First-principles data

Q: What does HSE06+BSE give for CaAt₂ (calcium astatide) in P3̄m1, trigonal (biaxially strained by +2% in the (0001) plane)?
A: The n(589 nm) with excitonic effects is 2.351.

Q: What does HSE06+BSE give for Ca₂SnO₄ (calcium orthostannate) in Pbam, orthorhombic (biaxially strained by +3% in the (010) plane)?
A: The n(589 nm) with excitonic effects is 2.005.

Q: What does HSE06+BSE give for BaLaAlO4 in I4mm?
A: The n(589 nm) with excitonic effects is 2.119.

Experimentally, ZrO2 (tetragonal, P42/nmc) has a refractive index of 2.05 (film, visible region, approximate).
Q: What does HSE06+BSE give for ZrO2 in P42/nmc?
A: The n(589 nm) with excitonic effects is 2.353.